Calculated properties

Cl substituting for Ni at the (111) twin boundary in MnP-type NiSi, one solute atom per 1.14 nm²
functional: RPBE
remark: not checked against measurements
segregation energy from a substitutional site in bulk NiSi (negative if bound) (most stable site): -1.61 eV